Computed values

[ωB97M-V//r2SCAN+rVV10] bulk ScF3 (Pm-3m), etch reaction ScF3(s) + 2 HCOOH(g) → ScF(HCOO)2(g) + 2 HF(g) (remark: only r2SCAN+rVV10 has a lab check's verdict): overall reaction energy, normalised to the number of atoms removed = 3.31 eV